Simulation summary

Task: estimate the ωB97X-D3(BJ) result for a gas-phase intermediate on the protolysis route from GeCl(NH2)3 + NH3 to Ge(NH2)4 + HCl (singlet, whose only reacting bonds are the old H-N and the new Ge-N).
Answer: Ge-Cl distance (bond that the reaction breaks) 3.22 Å, Ge-Cl Mayer bond order (bond that the reaction breaks) 0.19, H-N distance (bond that the reaction breaks) 1.08 Å, H-N Mayer bond order (bond that the reaction breaks) 0.79, Ge-N distance (bond that the reaction forms) 1.96 Å and Ge-N Mayer bond order (bond that the reaction forms) 0.73

Q: What does ωB97X-D3(BJ) give for the gas-phase TS for protolytic formation of GeCl3OCH2CH3 from GeCl4 and CH3CH2OH with release of HCl (singlet path)?
A: The Ge-Cl distance (breaking bond) is 2.74 Å, the Ge-Cl Mayer bond order (breaking bond) is 0.41, the H-O distance (breaking bond) is 1.14 Å, the H-O Mayer bond order (breaking bond) is 0.52, the Ge-O distance (forming bond) is 1.85 Å and the Ge-O Mayer bond order (forming bond) is 0.76.

Task: estimate the ωB97X-D3(BJ) result for the gas-phase TS for protolytic formation of GeCl3NHN(CH3)2 from GeCl4 and (CH3)2NNH2 with release of HCl (singlet path).
Answer: Ge-Cl distance (breaking bond) 3.02 Å, Ge-Cl Mayer bond order (breaking bond) 0.28, H-N distance (breaking bond) 1.13 Å, H-N Mayer bond order (breaking bond) 0.66, Ge-N distance (forming bond) 1.92 Å and Ge-N Mayer bond order (forming bond) 0.83

Q: What does ωB97X-D3(BJ) give for the product complex of the gas-phase ligand exchange GeCl4 + Ga(CH3)3 → GeCl3CH3 + Ga(CH3)2Cl (singlet)?
A: The Ge-Cl distance (bond that the reaction breaks) is 3.69 Å, the Ge-Cl Mayer bond order (bond that the reaction breaks) is 0.04, the Ga-C distance (bond that the reaction breaks) is 4.64 Å, the Ga-C Mayer bond order (bond that the reaction breaks) is 0.00, the Ge-C distance (bond that the reaction forms) is 1.91 Å and the Ge-C Mayer bond order (bond that the reaction forms) is 1.12.